Simulation summary

Pd_2 cluster on the bare TiSi₂(001) surface of the C54 phase, lowest form found, including any reaction with the surface; r2SCAN+rVV10 (remark: may include a change of the surface itself; it reacts with the surface, and a lower structure may well be missing; the thin slab distorts; the surface is metastable, as it has a lower form); min. d(Pd–Pd), intracluster: 3.04 angstrom; d_min(Si_surf): 2.29 angstrom; Bader net charge on the supported cluster (positive = electron-deficient): -1.64 e; m_s of the cluster (Hirshfeld, net): 0.0 μB; cluster–substrate binding energy excluding the relaxation of the detached cluster (positive = bound): 9.62 eV